Calculated properties

1. CuZn2I6, sheet, on the lattice of CuNi2I6: r²SCAN ionization potential 5.73 eV
2. WS2 (tungsten disulfide), atomically thin sheet, -0.5% uniaxial strain along a shortest lattice vector: GGA-PBE ionization potential 5.72 eV
3. TiMo3Se4Te4, sheet, on the lattice of Hf3TiSe4Te4: GGA-PBE (remark: doubtful) ionization potential 5.11 eV
4. SnO (tin monoxide), atomically thin sheet, +2% uniaxial strain along a shortest lattice vector: GGA-PBEsol ionization potential 5.48 eV
5. ThTe2I2, atomically thin sheet: BLYP ionization potential 5.26 eV
6. Sn3PbO4, atomically thin sheet: SCAN (remark: doubtful) ionization potential 4.90 eV
7. In2S3, sheet, on the lattice of Sb2S3: HSEsol ionization potential 6.55 eV
8. Sn2NBr, atomically thin sheet: r²SCAN ionization potential 5.55 eV
9. WSeS (tungsten sulfoselenide), atomically thin sheet: GGA-PBEsol (remark: doubtful) ionization potential 5.11 eV
10. ordered WSe1.5S0.5, atomically thin sheet: PW91 (remark: doubtful) ionization potential 5.30 eV
11. GeSe (germanium selenide), atomically thin sheet, +1.5% biaxial strain in its plane: GGA-PBEsol ionization potential 4.52 eV
12. HgPSe2S, atomically thin sheet: PW91 ionization potential 5.93 eV